{"compound": "Co2N (cobalt nitride)", "space_group": "#58", "method": "PBEsol+DMFT", "largest lasting moment of a d shell in the paramagnet [μB]": 0.290, "largest instantaneous moment of a d shell [μB]": 1.540, "mass enhancement of the quasiparticles": 1.631}
{"compound": "ZrTiMoCo", "space_group": "P4mm", "method": "DFT-PBEsol", "remark": "without LO-TO splitting", "highest zone-center phonon [cm-1]": 273}
{"compound": "Ag2GeS3", "space_group": "#36", "system": "uniaxial strain ∥ [010]: -3.6%, transverse dimensions constant", "method": "DFT-PBEsol", "energy relative to the unstrained cell [meV/atom]": 8.925, "uniaxial stress, positive in tension [GPa]": -3.477}
{"compound": "AlBiO3 (aluminum bismuth oxide)", "space_group": "#12", "system": "biaxially strained by +1% in the (001) plane", "method": "DFT-PBEsol", "median energy of the optical transitions [eV]": 6.144, "energy relative to the unstrained cell [meV/atom]": 1.086, "mean in-plane stress, positive in tension [GPa]": 1.695}
{"compound": "zircon ScVO4", "system": "(001) in-plane biaxial strain of +3%, no out-of-plane cell relaxation", "method": "DFT-HSE06", "mean distance to the nearest neighbour [Å]": 1.793, "shortest distance from V to its first shell of neighbours [Å]": 1.706, "longest distance from V to its first shell of neighbours [Å]": 1.706}
{"compound": "Pb4SrTe5 (lead strontium telluride)", "space_group": "#166", "method": "PET-MAD-S 1.6 (machine-learned potential)", "shear modulus (Hill average) [GPa]": 20.90, "Young's modulus (Hill average) [GPa]": 53.06, "elastic constant C11 [GPa]": 65.24, "elastic constant C12 [GPa]": 19.49, "elastic constant C13 [GPa]": 30.73, "elastic constant C33 [GPa]": 53.13}
{"compound": "Cu3Pb intermetallic", "space_group": "#59", "method": "DFT-PBEsol", "density of states within about 0.2 eV of the Fermi level [states/eV per atom]": 0.289}
{"compound": "Ti2WFe3 intermetallic", "space_group": "#123", "method": "DFT-PBEsol", "magnetic moment [μB/atom]": 0.3}
{"compound": "Ni5CuAl4 intermetallic", "space_group": "#123", "method": "DFT-PBEsol", "remark": "without LO-TO splitting", "highest zone-center phonon [cm-1]": 371}
{"compound": "FeCo4Pt intermetallic", "space_group": "#191", "method": "EAM (force field)", "volume [Å³/atom]": 12}
{"compound": "In4NP2As", "space_group": "Pm", "method": "DFT-PBEsol", "density [g/cm³]": 5.473, "mean distance to the nearest neighbour [Å]": 2.369, "lattice constant a [Å]": 6.584, "lattice constant b [Å]": 4.009, "lattice constant c [Å]": 7.014, "β of the conventional cell [°]": 90.45}
{"compound": "Ni2SnSb (nickel tin antimonide)", "space_group": "#187", "system": "biaxially strained by +0.75% in the (11-20) plane", "method": "PBEsol+DMFT", "largest lasting moment of a d shell in the paramagnet [μB]": 0.053, "largest instantaneous moment of a d shell [μB]": 0.964, "mass enhancement of the quasiparticles": 1.237}
{"compound": "CaCuAs (calcium copper arsenide)", "space_group": "#109", "method": "r2SCAN-L", "density of states within about 0.2 eV of the Fermi level [states/eV per atom]": 0.260}
{"compound": "Y4Ag4Se3STe4", "space_group": "#6", "method": "DFT-r2SCAN", "calculated smallest direct gap [eV]": 2.010}
{"compound": "Hg2Mg4SeTe5", "space_group": "#156", "method": "PET-OMAD-S+D3(BJ) (machine-learned potential)", "volume [Å³/atom]": 31}
{"compound": "LuSeCl", "space_group": "Pmmn", "method": "rev-vdW-DF2", "volume [Å³/atom]": 27}